4Hb-TaS₂, freestanding sheet, 3 ML; rMS-RPBEl; density of electronic states g(E) within roughly 0.2 eV on either side of the Fermi level 0.534 states/eV per atom
MgLaZn (space group P-62m), (10-10) face, slab thickness = 6.4 Å; PBEsol (remark: doubtful); density of electronic states g(E) within roughly 0.2 eV on either side of the Fermi level 1.107 states/eV per atom
Ag₃ZnAl₆ (space group P-3m1), (10-10) face, slab thickness = 7.6 Å; HSE06; density of electronic states g(E) within roughly 0.2 eV on either side of the Fermi level 0.229 states/eV per atom
ThCuPO (space group P4/nmm), (100) face, slab thickness = 5.8 Å; BEEF-vdW; density of electronic states g(E) within roughly 0.2 eV on either side of the Fermi level 0.257 states/eV per atom
Nb3N2 (space group R-3c), (10-11) surface, 8.7 Å film; PBEsol; density of electronic states g(E) within roughly 0.2 eV on either side of the Fermi level 0.513 states/eV per atom
Sn₂Si₅C (space group Cm), (010) face, slab thickness = 5.8 Å; LDA; density of electronic states g(E) within roughly 0.2 eV on either side of the Fermi level 0.276 states/eV per atom
TiTaMo₄ (space group Cmmm), (010) face, slab thickness = 19.1 Å; rev-vdW-DF2; density of electronic states g(E) within roughly 0.2 eV on either side of the Fermi level 1.029 states/eV per atom
VW₄Si₁₀ (space group Fmmm), (001) face, slab thickness = 11.3 Å; N12; density of electronic states g(E) within roughly 0.2 eV on either side of the Fermi level 0.521 states/eV per atom